With DFT (r2SCAN), we obtain for LiNiF4 (No. 65) a largest atomic spin magnetic moment of 0.900 μ_B.
With HSE03, we obtain for Ba2RuNbO6 (No. 123) a largest atomic spin magnetic moment of 0.835 μ_B.